Calculated properties

| compound | symmetry | theory | alloy formation enthalpy from the Fm$\bar{3}$m parent compounds Mg$_{2}$Si and Mg$_{2}$Ge [meV/atom] |
|---|---|---|---|
| tetragonal ordered Mg$_{2}$Si$_{0.5}$Ge$_{0.5}$ | P4/mmm, no. 123 | DFT-r2SCAN | -0.005 |